r²SCAN+rVV10 gives γ-InSe (R3m) with As on 2% of the Se sites (3.4×10²⁰ cm⁻³) (bulk layered crystal, periodic array of neutral dopants, site beside 3 In (in its layer's lower half, along z), at the undoped r2SCAN+rVV10 lattice, site symmetry 3m) (remark: not checked against measurements; another form is close in energy, and other methods may prefer it) a linear lattice strain per dopant density of -2.63 Å³ and a calculated change in the band gap from the dopants' lattice strain alone of -0.075 eV.